- bare Ge(100), with buckled dimers (p(2×2)), etch step (*Ge)2(*GeF)GeF → the surface without it + GeF2(g) (GeF2 leaving, with its neighbour's F; once the site has reacted with 1 F2), 1.28 nm² cell: rev-vdW-DF2//r²SCAN+rVV10 (remark: r2SCAN+rVV10 missed its lab check on barriers; a lower path may exist; a structure isn't fully relaxed; for the first to leave a perfect terrace; it's only for a move to another site; its electronic state is in doubt; the saddle may be that of another motion) activation energy 1.42 eV, reverse reaction barrier with an intermediate as the initial state 0.26 eV